DFT results

ThCr2Si2-type LaNi2As2 (-0.75% isotropic strain within the (001) plane) was studied in SCAN, where its density of states within about 0.2 eV of the Fermi energy equals 0.526 states/eV per atom.

HfNi2P2 (P-3m1) was studied in vdW-DF-C09 (remark: doubtful: the average over energy may be far from the value at the Fermi level itself, and can even change the other way), where its density of states within about 0.2 eV of the Fermi energy equals 0.742 states/eV per atom.